{"compound": "TiNb", "space_group": "Pm-3m", "method": "GGA-PBEsol", "remark": "doubtful: it includes the strain energy of another functional's geometry", "energy of mixing from Nb and Ti in the Im-3m structure [meV/atom]": 20.36}